{"formula": "manganese substituting for nickel at the Σ5 (310)[001] symmetric tilt grain boundary in fluorite NiSi2", "case": "one solute atom per 0.92 nm²", "xc": "DFT (PBEsol)", "remark": "not checked against measurements", "ΔE_seg for the lowest-energy segregation site, bulk NiSi2 substitutional reference (negative = attractive) [eV]": 0.45}
{"formula": "As substituting for Si at the coincidence interface of Si-terminated NiSi2(111) with O-terminated α-quartz SiO2(0001)", "case": "substituting on the most open Si site, one solute atom per 0.88 nm², matched at 7:4 surface cells, rotated by 19.1°, SiO2 strained by 2.4% and 2.4%", "xc": "DFT (r2SCAN)", "remark": "not checked against measurements; an idealized interface, with no sites tried inside the SiO2; the partner has distorted", "solute binding energy relative to a substitutional site in bulk NiSi2, negative if bound [eV]": -1.20}
{"formula": "Ni substituting for Si at the coincidence NiSi2–TiN interface (Si-terminated NiSi2(111), N-terminated TiN(111))", "case": "substituting on the most open Si site, one antisite atom per 0.88 nm², matched at 7:12 surface cells, rotated by 10.9°, TiN strained by -2.8% and -2.8%", "xc": "DFT (r2SCAN)", "remark": "not checked against measurements; an idealized interface, with no sites tried inside the TiN", "solute binding energy relative to a substitutional site in bulk NiSi2, negative if bound [eV]": 1.52}